Computed values

With DFT (PBEsol), we obtain for PbZnNi6 in P-6m2 an E_form of 0.0 eV/atom.
With MACE-MPA-0 (machine-learned potential), we obtain for Cd4SnTe5 in I4/mmm an E_form of -0.3 eV/atom.
With HSE06 hybrid DFT, we obtain for Al4CN2O in I-42m an E_form of -1.4 eV/atom.
With r2SCAN meta-GGA, we obtain for BiKSeTe in R3m an E_form of -0.8 eV/atom.
With SCAN, we obtain for CuLaSeSO8 in P3m1 (remark: doubtful: it includes the strain energy of another functional's geometry) an E_form of -1.7 eV/atom.
Calculations on SnTe3 in P4/nmm (P4/nmm before relaxation) with DFT-LDA yield an E_form of -0.1 eV/atom.
Calculations on Ta2Ni3PdAu2 in Ibam (Ibam order with 25% unlike pairs) with HSE06 hybrid DFT (remark: doubtful: it includes the strain energy of another functional's geometry) yield an E_form of -0.2 eV/atom.
Calculations on Al2LiIO6 in R3 with DFT (PBEsol) yield an E_form of -2.0 eV/atom.
With DFT-LDA, we obtain for GeSnO4 in C2 (remark: doubtful: it includes the strain energy of another functional's geometry) an E_form of -1.7 eV/atom.
With GAM, we obtain for Mo2Ti2WC5 in R3m (remark: doubtful: it includes the strain energy of another functional's geometry) an E_form of 0.3 eV/atom.
With AM05, we obtain for Sn2Au2YCa in P-3m1 an E_form of -0.8 eV/atom.
Calculations on Fe2MnGe3 in Cmmm with DFT-LDA yield an E_form of -0.2 eV/atom.
Calculations on In7NAs3P3 in R3m with r2SCAN meta-GGA yield an E_form of -0.2 eV/atom.
With MS-PBEl, we obtain for Al5Cu3NiIr in Cm (remark: doubtful: it includes the strain energy of another functional's geometry) an E_form of -0.5 eV/atom.
With r2SCAN meta-GGA, we obtain for CuK7O4 in Imm2 an E_form of -1.0 eV/atom.
Calculations on NiCa2Ge2 in C2/m with MACE-MPA-0 (machine-learned potential) yield an E_form of -0.6 eV/atom.